formula & space group & system & theory & result \\
\hline
RuSi2 & Fm-3m & on the lattice of CoSi2 & rSCAN & DOS within ~0.2 eV of EF 0.558 states/eV per atom; Fermi velocity averaged over the Fermi surface 6.808 10⁵ m/s \\
rhombohedral Pb2ZrHfO6 & R3m & - & DFT-r2SCAN & reciprocal of the direction-averaged inverse hole effective mass 0.850 m₀ \\
monoclinic NiNbO4 & P2/c & - & CHGNet 0.3.0 (machine-learned potential) & volume per atom 11 Å³ per atom \\
Bi3SbSe6 & - & sheet & DFT (LDA) & valence band maximum below the vacuum level 5.9 eV \\